CmBr2Cl [Pm]
functional: r2SCAN+rVV10
distance to the next valence band of its spin: 0.01 eV

CdNpMoO6 [P4_2nm]
functional: DFT-r2SCAN
distance to the next valence band of its spin: 0.00 eV

CdMn2O4 [I41/amd]
functional: r2SCAN+U
distance to the next valence band of its spin: 0.21 eV

PdZrF6 [P-31c]
functional: DFT-r2SCAN
distance to the next valence band of its spin: 0.00 eV

KPdPuS3 [Cmcm]
functional: DFT-r2SCAN
distance to the next valence band of its spin: 0.01 eV

Mn3VBr8 [R-3m]
functional: r2SCAN+U+rVV10
distance to the next valence band of its spin: 0.00 eV

Ba3CuPu2O9 [C2/m]
functional: DFT-r2SCAN
distance to the next valence band of its spin: 0.09 eV

K3Ce2ZrSe6 [C2/m]
functional: r2SCAN+rVV10
distance to the next valence band of its spin: 0.27 eV

RbMgPuBr6 [P-31c]
functional: r2SCAN+rVV10
distance to the next valence band of its spin: 0.00 eV
distance to the valence top of the other spin: 1.83 eV

Sm2MnTiO6 [P21/c]
functional: r2SCAN+U
distance to the next valence band of its spin: 0.00 eV

Mg5VO6 [C2/m]
functional: r2SCAN+U
distance to the next valence band of its spin: 0.00 eV

Li2Ca3PuO6 [C2/m]
functional: DFT-r2SCAN
distance to the next valence band of its spin: 0.12 eV

CsRb2K2P4 [C2/m]
functional: r2SCAN+rVV10
distance to the next valence band of its spin: 0.50 eV

SrPdPuO6 [P-31c]
functional: DFT-r2SCAN
distance to the next valence band of its spin: 0.00 eV

SrCoPoO5 [C2/c]
functional: r2SCAN+U
distance to the next valence band of its spin: 0.00 eV

K3Re2OBr10 [I422]
functional: r2SCAN+rVV10
distance to the next valence band of its spin: 0.39 eV